Calculated properties

* Zn-doped (10-13)[1-210] symmetric tilt GB in hcp Ru, Γ = 1/0.67 atoms/nm²: r2SCAN meta-GGA (remark: this method missed its lab check) segregation energy from a substitutional site in bulk Ru (negative if bound) (most stable site) -0.65 eV